Task: estimate the harmonic transition-state theory on RPBE//rev-vdW-DF2 result for SiH$_{3}$I* dissociation to SiH$_{3}$* + I* on Si-terminated RhSi(011), a MnP-type structure indexed with b < a < c (remark: a pose with a barely broken bond is lower; no saddle was found on the path).
Answer: base-10 logarithm of the forward reaction rate constant in s⁻¹ at 200 °C 11.2, base-10 logarithm of the forward reaction rate constant in s⁻¹ at 300 °C 11.8 and base-10 logarithm of the forward reaction rate constant in s⁻¹ at 400 °C 12.3

Q: What does harmonic transition-state theory on optB88-vdW//rev-vdW-DF2 give for the elementary step *C$_{6}$H$_{6}$ → *cyclo[CCHCHCHCHCH] + *H on the Ru(10$\bar{1}$1) facet (remark: the same calculation in rev-vdW-DF2 missed its lab check on barriers)?
A: The base-10 logarithm of the forward reaction rate constant in s⁻¹ at 200 °C is 7.9, the base-10 logarithm of the forward reaction rate constant in s⁻¹ at 300 °C is 8.8, the base-10 logarithm of the forward reaction rate constant in s⁻¹ at 400 °C is 9.5, the base-10 logarithm of the per-site reverse rate constant in s⁻¹ at 300 °C and unit coverages is 7.7 and the log10 of the reaction probability per incident gas molecule at 300 °C is 0.0.

Task: estimate the harmonic transition-state theory on RPBE//rev-vdW-DF2 result for the reaction Hf(NH)Cl* → HfNCl* + H* on Hf/N-terminated HfN(100) (remark: the program warned about an electronic state; the barrier may be too low, as DFT didn't follow the whole path).
Answer: base-10 logarithm of the forward reaction rate constant in s⁻¹ at 200 °C 1.6, base-10 logarithm of the forward reaction rate constant in s⁻¹ at 300 °C 3.5, base-10 logarithm of the forward reaction rate constant in s⁻¹ at 400 °C 4.9 and base-10 logarithm of the per-site reverse rate constant in s⁻¹ at 300 °C and unit coverages 5.8

Task: estimate the harmonic transition-state theory on RPBE//rev-vdW-DF2 result for the reaction CH2CCHCH* → CH2CCHC* + H* on Rh(111).
Answer: base-10 logarithm of the forward reaction rate constant in s⁻¹ at 200 °C 8.1, base-10 logarithm of the forward reaction rate constant in s⁻¹ at 300 °C 8.9, base-10 logarithm of the forward reaction rate constant in s⁻¹ at 400 °C 9.5 and base-10 logarithm of the per-site reverse rate constant in s⁻¹ at 300 °C and unit coverages 8.4

Task: estimate the harmonic transition-state theory on optB88-vdW//rev-vdW-DF2 result for the surface reaction CNC(CH3)NC(ads) + O(ads) → CNC(CH2)NC(ads) + OH(ads) on Co(0001) (remark: the same calculation in rev-vdW-DF2 missed its lab check on barriers).
Answer: log10(k$_{f}$/s⁻¹) at 200 °C, per site at unit coverages -1.7, log10(k$_{f}$/s⁻¹) at 300 °C, per site at unit coverages 0.6, log10(k$_{f}$/s⁻¹) at 400 °C, per site at unit coverages 2.3 and base-10 logarithm of the per-site reverse rate constant in s⁻¹ at 300 °C and unit coverages 8.6

Task: estimate the harmonic transition-state theory on RPBE//rev-vdW-DF2 result for bond scission in CHNH$_{2}$* yielding CNH$_{2}$* + H* on hexagonal MoSi$_{2}$(10$\bar{1}$1) terminated by Si atoms.
Answer: base-10 logarithm of the forward reaction rate constant in s⁻¹ at 200 °C 7.9, base-10 logarithm of the forward reaction rate constant in s⁻¹ at 300 °C 9.0, base-10 logarithm of the forward reaction rate constant in s⁻¹ at 400 °C 9.8 and base-10 logarithm of the per-site reverse rate constant in s⁻¹ at 300 °C and unit coverages 7.6

Task: estimate the harmonic transition-state theory on rev-vdW-DF2 result for CH$_{3}$C(CH$_{2}$)(CH$_{3}$)N(a) → CH$_{3}$C(CH$_{2}$)CH$_{3}$(a) + N(a) on the Si-terminated (110) face of Mo$_{5}$Si$_{3}$ (remark: this method missed its lab check on barriers).
Answer: base-10 logarithm of the forward reaction rate constant in s⁻¹ at 200 °C 3.7, base-10 logarithm of the forward reaction rate constant in s⁻¹ at 300 °C 5.5, base-10 logarithm of the forward reaction rate constant in s⁻¹ at 400 °C 6.8 and base-10 logarithm of the per-site reverse rate constant in s⁻¹ at 300 °C and unit coverages 2.6

Task: estimate the harmonic transition-state theory on RPBE//rev-vdW-DF2 result for the reaction Cu(hfac)2* → Cu(hfac)* + hfac* on Al-terminated θ-CuAl2(001) (hfac: hexafluoroacetylacetonate) (remark: it probably has a faster way to split).
Answer: base-10 logarithm of the forward reaction rate constant in s⁻¹ at 200 °C 9.2, base-10 logarithm of the forward reaction rate constant in s⁻¹ at 300 °C 9.7, base-10 logarithm of the forward reaction rate constant in s⁻¹ at 400 °C 10.1 and log10 of the reaction probability per incident gas molecule at 300 °C 0.0